Calculated properties

## willemite-II silicon nitride, at a pressure of 1.5 GPa
PW91 results
calculated band gap: 3.99 eV
experimental value: Si3N4 (amorphous) at ambient pressure: band gap = 5.0 eV (approximate value)

## NbV3O8 (space group Cmmm), +6.75% shear deformation between [001] and [100]
PBE results
magnetic moment: 0.33 μB/atom

## HfGe3O8 (space group P2/m)
PBE results
electron effective mass: 0.26 m_e

## CuScF4 (space group R-3m)
SevenNet-0 (machine-learned potential) results
lowest optical phonon at the zone centre (negative if imaginary): -41.70 cm⁻¹

## HfNbSn2Se8 (space group Cm)
PBE+D3(BJ) results
volume: 24.5 Å³/atom

## SiC (space group R-3m)
PBE results
lattice constant a: 3.101 Å
lattice constant c: 16.03 Å
density: 2.992 g/cm³
mean distance to the nearest neighbour: 1.762 Å
shortest distance from Si to another atom: 1.913 Å
experimental value: SiC (α, P63mc): density = 3.2 g/cm³ (ceramic, sintered)

## CuAu-ordered GaAlAs2 (space group P-4m2)
PBE+D3(BJ) results
volume: 22.9 Å³/atom

## TiNbMo2 (space group P2/m)
PBE results
density of states within about 0.2 eV of the Fermi level: 1.131 states/eV per atom
mean Fermi velocity: 3.955 10⁵ m/s

## SiAs2O7 (space group P63/m), keeping the SiP2O7 lattice
PBEsol results
mean distance to the nearest neighbour: 1.694 Å
mean distance from the As site to its 4 nearest neighbours: 1.688 Å

## SnSi11 (space group P3m1)
GFN1-xTB (tight binding) results
volume: 22.7 Å³/atom

## chalcopyrite lithium indium telluride
HSE06@PBE results
calculated band gap: 2.03 eV
experimental value: band gap = 1.5 eV (tetragonal, direct)

## SnSi3 (space group Pmn21), +1.8% shear strain between [010] and [100]
PET-MAD-S 1.6 (machine-learned potential) results
energy relative to the unstrained cell: 0.690 meV/atom
shear stress: 0.545 GPa

## NbReS4, nanosheet, in-plane ε_xx = ε_yy = +2.4%
r2SCAN results
hole mass (harmonic mean over directions): 1.354 m_e

## GST124, nanosheet
r2SCAN results
calculated band gap: 0.52 eV

## BiSbI6, nanosheet, uniaxial Δa/a_0 = +1%, with a the shortest lattice vector
HSE06 results
calculated smallest direct gap: 3.031 eV

## SnPt2MoS8 (space group Cm)
r²SCAN+rVV10 results
remark: doubtful: it includes the strain energy of another functional's geometry
formation energy: -0.50 eV/atom

## Ca2CdSb (space group Amm2)
PBEsol results
density of states within about 0.2 eV of the Fermi level: 0.290 states/eV per atom
mean Fermi velocity: 4.824 10⁵ m/s

## titanium monosilicide (space group Cmmm), -2.4% [001] uniaxial strain
PBE results
longest distance from Ti to its first shell of neighbours: 2.833 Å
mean transverse strain: 0.982 %

## ZrTi2TaVN5 (space group Imm2), -4.5% uniaxial strain along [001]
PBE results
longest distance from Ta to its first shell of neighbours: 2.186 Å
mean transverse strain: 1.338 %

## lithium zinc phosphide (space group F-43m), +1.5% [110] uniaxial strain
PBEsol results
static dielectric constant: 15.5
experimental value: unstrained LiZnP (zincblende, F-43m): static permittivity = 9.6

## Ga4Te3Se (space group P3m1), +3% [0001] uniaxial strain
PBE+D3(BJ) results
calculated band gap: 0.49 eV

## Co3PtSi4 (space group R3), +2.4% shear deformation between [0001] and [1-100]
PBEsol results
density of states within about 0.2 eV of the Fermi level: 0.432 states/eV per atom
energy relative to the unstrained cell: 1.731 meV/atom
shear stress: 1.984 GPa

## TaVN2 (space group Pmm2)
PBE results
longest distance from N to its first shell of neighbours: 2.182 Å

## Hf2TaMoSi4 (space group Pmm2)
SevenNet-l3i5 (machine-learned potential) results
remark: doubtful: it relaxed to a cell whose proportions differ from the given one's by over 8%
lowest optical phonon at the zone centre (negative if imaginary): 56.37 cm⁻¹

## CrTaTe4 (space group P2/m), ferromagnetic order
rev-vdW-DF2 results
magnetic moment: 0.42 μB/atom

## YGaN2 (space group P4/mmm)
PBEsol results
formation energy: -0.75 eV/atom

## Ru4GeSi3 (space group R3), keeping the Fe4GeSi3 lattice
PBEsol results
mean distance to the nearest neighbour: 2.316 Å
mean distance from the Ru site to its 13 nearest neighbours: 2.556 Å

## vanadium pentoxide (space group I4/mmm)
r2SCAN results
density of states within about 0.2 eV of the Fermi level: 0.248 states/eV per atom

## Sc3TiN4 (space group Pm-3m), (110) biaxial strain, ε = +0.75%
PBE results
volume: 11.1 Å³/atom

## PTaO4 (space group Cmmm), +2% [010] uniaxial strain
PBEsol results
volume: 9.6 Å³/atom

## GeZn2PSb (space group P4mm), at 6 GPa
LDA (VWN) results
density of states within about 0.2 eV of the Fermi level: 0.354 states/eV per atom

## Ir2TlSi2 (space group P-3m1)
PET-OMat-S (machine-learned potential) results
formation energy: 0.02 eV/atom